First-principles data

According to r2SCAN, a Fe7Co2(11-20) slab (space group P-3m1, No. 164) has a work function Φ of 4.90 eV.
At the r2SCAN level, a PtAg2(10-10) slab (space group P-3m1, No. 164) shows a work function Φ of 4.49 eV.